DFT results

| Crystal | Space group | Method | Excess of the smallest direct bandgap over the fundamental bandgap at the DD-r2SCANH level [eV] |
|---|---|---|---|
| Cd3Se2Br2 | P-4m2 | DD-r²SCANH with spin-orbit coupling | 0.00 |
| Si3P2 | Imma | DD-r²SCANH | 0.00 |
| TaNaKr2F6 | Fm-3m | DD-r²SCANH with spin-orbit coupling | 0.00 |
| Sb3AsO2S4 | P-1 | DD-r²SCANH with spin-orbit coupling | 0.00 |
| Ti3Sc2Ca3O12 | Ia-3d | DD-r²SCANH | 0.00 |
| Sn3Cd3La2O12 | P-1 | DD-r²SCANH with spin-orbit coupling | 0.00 |
| SnS | Pnma | DD-r²SCANH with spin-orbit coupling | 0.30 |
| rhombohedral YOF | - | DD-r²SCANH with spin-orbit coupling | 0.00 |
| rock-salt AgCl | Fm-3m | DD-r²SCANH with spin-orbit coupling | 2.15 |
| Ga3SbSe2Br2 | Imm2 | DD-r²SCANH with spin-orbit coupling | 0.00 |
| SrGaI5 | I-4 | DD-r²SCANH with spin-orbit coupling | 0.23 |
| TiPN3 | Amm2 | DD-r²SCANH | 0.00 |